First-principles data

F-covered W(100) at a coverage of 7.5 F atoms/nm², starting from the clean surface, 0.80 nm² cell
functional: r²SCAN+rVV10
remark: from a provisional projection; r2SCAN+rVV10's magnetism here may be an artefact
back-bond strength as mean ICOHP before modification, W–W bonds that stay intact at surface W bonding to 1 added F: -2.53 eV
mean ICOHP of the intact W–W back bonds after modification, for surface W bonded to 1 added F: -2.33 eV